Calculated properties

GGA-PBEsol predicts that the (110) surface of WTi (space group No. 227) has a work function of 4.58 eV. r²SCAN predicts that the (110) surface of ordered Ge₀.₇₅Si₀.₂₅O₂ (space group No. 113) has an ionization potential of 8.06 eV. r2SCAN+rVV10 gives Cs2LiNi3RhTe6 (space group R-3m) a net moment of 0.00 μB per atom. r2SCAN+rVV10 predicts that the (102) surface of GaNaSb₄ (space group No. 62) (remark: may be polar) has a surface energy of 0.59 J/m². r²SCAN gives Zn₆GeO₈ (space group No. 111) an energy of formation of -1.65 eV per atom. r2SCAN+rVV10 predicts that NH4ZnF3 (space group P-4m2) has a volume of 7.6 Å³ per atom. r2SCAN+U predicts that the (001) surface of PtNiO₃ (space group No. 12) has a surface energy of 0.94 J/m². r²SCAN gives PtCoFe₂ (space group No. 123) a volume of 12.7 Å³ per atom. r²SCAN predicts that IrW₄C₃ (space group No. 187) has a volume of 11.6 Å³ per atom. r²SCAN predicts that Pd₄Fe (space group No. 87) has an energy of formation of -0.12 eV per atom. HSE06+D3 predicts that WBSe₃ (space group No. 160) (temperature: 300) has a mean lattice thermal conductivity with one isotope of each element at 300 K by the Boltzmann equation in HSE06 of 93.18 W/(m K), a share of the heat-carrying phonons' scattering that is by four-phonon collisions at 300 K by the Boltzmann equation in HSE06 of 2.6 % and a free path beyond which half of the heat is carried at 300 K by the Boltzmann equation in HSE06 of 169.1 nm. r2SCAN+rVV10 gives InAlSb2 (space group I-42d) a density of 5.04 g/cm³, an energy above competing phases of -2 meV/atom and a cohesive energy of 3.22 eV/atom. HSE06 predicts that AlGaCuF₇ (space group No. 9) has a computed band gap of 3.40 eV. r2SCAN+U gives CrGaF₆ (space group No. 148) a largest atomic moment of 2.42 μB, a magnetisation of 0.38 T and a lead of parallel spins over the best other order of 1 meV per magnetic atom. Boltzmann equation in r2SCAN+U predicts that V₃Cu₂AgSr₂O₁₂ (space group No. 15) has a share of the lattice thermal conductivity that is tunnelling between modes in r2SCAN+U at 300 K of 62 % and a mean width of the phonons, as a share of their frequency, in r2SCAN+U at 300 K of 4.5 %. r²SCAN gives the (010) surface of Be3WN4 (space group Pmn21) a surface energy of 1.01 J/m².